Calculated properties

HfZrInN (hafnium zirconium indium nitride) (space group P2/m) (1 + 1 superlattice) was studied in MS0 (remark: doubtful: it includes the strain energy of another functional's geometry), where its energy of formation equals -1.09 eV/atom. Within PBEsol, intermetallic Ta5Nb5Mn2 (space group Pmmm) (1 + 1 superlattice) is found to have an energy of formation of -0.02 eV/atom. Within PET-OMAD-S (machine-learned potential), tungsten diboride (space group R-3m) is found to have an energy of formation of -0.38 eV/atom. Within PBEsol, Sc6SiGeS4 (space group Pmmm) (1 + 1 superlattice) is found to have an energy of formation of -1.64 eV/atom. Within r2SCAN, Hf2TaNbSi2 (hafnium tantalum niobium silicide) (space group Pma2) (2 + 2 superlattice) is found to have an energy of formation of -0.70 eV/atom. ZrTa2NiSi4 (zirconium tantalum nickel silicide) (space group Pm) was studied in PBEsol, where its energy of formation equals -0.50 eV/atom. Lu4Sb2BiAs (space group R-3m) (1 + 1 superlattice) was studied in PBEsol, where its energy of formation equals -1.05 eV/atom. TiRh2Si (titanium rhodium silicide) (space group I4/mmm) was studied in vdW-DF-cx (remark: doubtful: it includes the strain energy of another functional's geometry), where its energy of formation equals -0.92 eV/atom. KScO2 (potassium scandium oxide) (space group P6_3/mmc) was studied in SevenNet-0 (machine-learned potential), where its energy of formation equals -2.80 eV/atom. Within PBEsol, Ca2Al2Ga2SnGe (space group Cmmm) (1 + 1 superlattice) is found to have an energy of formation of -0.29 eV/atom. Within PBEsol, Cu2InGaO4 (space group R-3m) (2 + 2 superlattice) is found to have an energy of formation of -1.25 eV/atom. Y3ZnN (yttrium zinc nitride) (space group Pm-3m) was studied in r2SCAN, where its energy of formation equals -0.95 eV/atom.